Calculated properties

Compound  Theory  Remark  Formation energy [eV]
threefold vacancy beside La and Mg in polar HfO2 at Δμ(O) = −2 eV  Ours   (r2SCAN, Freysoldt)  Fermi level 2 eV below the conduction edge  1.05